Computed values

formula  space group  theory  avg. distance from Nb to its 16 NNs [Å]
Ta3NbV4Al4  Pmm2  DFT-r2SCAN  3.014